{"compound": "ordered Na0.5Li1.5Si3", "space_group": "Pnma, orthorhombic", "method": "r2SCAN", "vib. free energy (50 K) [meV atom⁻¹]": 51, "vib. free energy (100 K) [meV atom⁻¹]": 49, "vib. free energy (200 K) [meV atom⁻¹]": 39, "vib. free energy (298 K) [meV atom⁻¹]": 20, "vib. free energy (600 K) [meV atom⁻¹]": -79, "vib. free energy (1000 K) [meV atom⁻¹]": -267}